According to r2SCAN, MnAl2O4 spinel (Fd-3m) (remark: not the ground state) has a V/N of 9.8 Å³ per atom.
At the vdW-DF-cx level, Bi substituting for Ir (12-fold site) in Ir3Si (I4/mcm) (1 in 24) shows a N(E) within ~0.4 eV of EF of 0.528 states/eV per atom.